crystal & space group & case & method & remark & result & experiment \\
\hline
Sc$_{3}$InAl$_{2}$N$_{6}$ & Cm, No. 8 & -1.5% isotropic strain within the (001) plane & r²SCAN+D3(BJ) & - & electron effective mass 0.49 mₑ & - \\
TiSnS4 & Imma & -1% uniaxial strain along [010] & GGA-PBE & - & ΔE vs. the undeformed cell 0.466 meV/atom; σ (uniaxial, tension positive) -0.586 GPa & - \\
BaAl2SnO6 & P4/mmm & - & MACE-MPA-0 (machine-learned potential) & - & Voigt–Reuss–Hill shear modulus 36.83 GPa; Young's modulus (Voigt–Reuss–Hill average) 102.8 GPa; C$_{11}$ 193.6 GPa; C$_{12}$ 177.7 GPa; C$_{13}$ 112.8 GPa; C$_{33}$ 280.1 GPa & - \\
YScN$_{2}$ & P4/mmm, No. 123 & - & r2SCAN meta-GGA & - & B$_{0}$ 186 GPa & - \\
Zr2N2O & P21/m & +3% biaxial strain in the (001) plane, other dimensions held & PET-MAD-S 1.6 (machine-learned potential) & - & ΔE vs. the undeformed cell 33.00 meV/atom; average in-plane stress (σ$_{xx}$ + σ$_{yy}$)/2 (tensile > 0) 12.89 GPa & - \\
RhCu$_{2}$Al$_{6}$ & C2/m, No. 12 & -1% [100] uniaxial strain & GGA-PBE & - & cell volume per atom 16.6 Å^3/atom & - \\
rhombohedral aluminum carbide & R-3m, No. 166 & -0.8% isotropic strain within the (0001) plane & PW91 & - & electron effective mass 0.35 mₑ & - \\
TiSiO4 & P-3m1 & at 6 GPa & GGA-PBE & - & orientationally averaged effective hole mass (harmonic average) 1.122 mₑ & - \\
CrFeBi$_{2}$ & P-3m1, No. 164 & in the CrFeSb$_{2}$ lattice & DFT-LDA & doubtful: the run may have ended in a false, metastable or unconverged electronic or spin state & electronic density of states near the Fermi level (within about 0.2 eV) 1.971 states/eV per atom; average electron speed at the Fermi level 1.540 10⁵ m/s; highest spin moment of any atom 0.000 μB & - \\
scandium oxide (Sc$_{2}$O$_{3}$) & R3m, No. 160 & +2.4% [11-20] uniaxial strain & r2SCAN meta-GGA & doubtful & electron effective mass 0.87 mₑ & - \\
Ti$_{2}$TaPd$_{3}$Si$_{3}$ & Amm2, No. 38 & [010], [100] shear strain component = +4.5% & MACE-MPA-0 (machine-learned potential) & - & ΔE vs. the undeformed cell 11.01 meV/atom; τ$_{shear}$ 5.250 GPa & - \\
Na$_{4}$B$_{2}$O$_{5}$ & C2/c, No. 15 & (100) biaxial strain, ε$_{∥}$ = +2%, ε$_{⊥}$ = 0 & HSE06@PBE & - & calculated smallest direct gap 5.193 eV & - \\
TiRu & Pm-3m, No. 221 & in the ZrRu lattice & PET-OMat-S (machine-learned potential) & - & Voigt–Reuss–Hill shear modulus 62.25 GPa; Young's modulus (Voigt–Reuss–Hill average) 151.4 GPa; C$_{11}$ 218.3 GPa; C$_{12}$ 24.18 GPa; C$_{44}$ 45.88 GPa; ν$_{VRH}$ 0.216 & - \\
KCdBi & P4/nmm & - & SevenNet-0 (machine-learned potential) & - & cell volume per atom 36.0 Å^3/atom & - \\
PbSrHf2O6 & Pmm2 & - & GGA-PBEsol & - & cell volume per atom 14.1 Å^3/atom & - \\
SnSi$_{5}$C$_{3}$Ge$_{3}$ & P3m1, No. 156 & - & GGA-PBE & - & E$_{form}$ 0.39 eV/atom & - \\
AgCuAl$_{2}$ & P-6m2, No. 187 & -1% isotropic strain within the (0001) plane & PET-MAD-S 1.6 (machine-learned potential) & - & frequency of the lowest Γ-point optical mode (negative values denote imaginary frequencies) 66.02 1/cm & - \\
MoSTe & R3m, No. 160 & +1.2% isotropic strain within the (0001) plane & rev-vdW-DF2 & - & frequency of the lowest Γ-point optical mode (negative values denote imaginary frequencies) 158.7 1/cm & - \\
RuNbO4 & Cmmm & - & GGA-PBE & - & E$_{form}$ -1.84 eV/atom & - \\
KF & Fm-3m & - & HSE06@PBE & - & calculated band-gap energy 8.42 eV & band gap = 10.8 eV \\
Ba$_{6}$GeN$_{2}$Te & P-6m2, No. 187 & -1% isotropic strain within the (0001) plane & HSE06@PBE & doubtful: the step to a band edge, which was taken from another method's bands, may not hold here & calculated smallest direct gap 0.640 eV & - \\
half-Heusler titanium cobalt antimonide & - & -1.2% [110] uniaxial strain & PET-MAD-S 1.6+D3(BJ) (machine-learned potential) & - & ΔE vs. the undeformed cell 1.519 meV/atom; σ (uniaxial, tension positive) -2.487 GPa & - \\
rhombohedral bismuth ferrite & - & under an applied pressure of 8 GPa & GGA-PBE & - & calculated band-gap energy 0.92 eV & - \\
CSi$_{7}$ & P3m1, No. 156 & under an applied pressure of 6 GPa & DFT-LDA & - & calculated band-gap energy 0.00 eV & - \\
WMoSi4 & Cmme & +2% biaxial strain in the (010) plane & GGA-PBEsol & - & cell volume per atom 13.8 Å^3/atom & - \\
TaNb7C4N4 & C2 & +1.6% biaxial strain in the (001) plane & r2SCAN meta-GGA & - & electronic density of states near the Fermi level (within about 0.4 eV) 0.527 states/eV per atom; ΔE vs. the undeformed cell 9.071 meV/atom; average in-plane stress (σ$_{xx}$ + σ$_{yy}$)/2 (tensile > 0) 8.032 GPa & - \\
Cd$_{2}$HgS$_{2}$Se & P3m1, No. 156 & under an applied pressure of 2 GPa & Stillinger-Weber (force field) & - & cell volume per atom 25.0 Å^3/atom & - \\
Cu2Ta2P3Cl3 & Amm2 & - & GGA-PBE & - & ρ 6.290 g/cm³; mean nearest-neighbour distance 2.406 Å; length of lattice vector a 8.653 Å; unit-cell parameter b 3.236 Å; cell length c 12.97 Å; mean distance between the copper site and the 4 closest atoms 2.351 Å & - \\
CuPt-ordered GaAlAs$_{2}$ & - & -1.5% [1-100] uniaxial strain & PBE+D3(BJ) & - & ΔE vs. the undeformed cell 1.757 meV/atom; σ (uniaxial, tension positive) -1.640 GPa & - \\
zirconium diselenide (ZrSe$_{2}$) & - & atomically thin sheet & GGA-PBE & - & conduction band minimum below the vacuum level 5.12 eV & - \\
Hf$_{2}$Zr$_{3}$N$_{5}$ & C2/m, No. 12 & - & GGA-PBEsol & - & shortest Hf–neighbor distance in the first coordination shell 2.213 Å; largest Hf–ligand distance in the first coordination shell 2.258 Å & - \\
NiO & Fm-3m & - & rigid-ion Morse (force field) & not the ground state & B$_{0}$ 193 GPa & bulk modulus = 199 GPa (halite, static compression) \\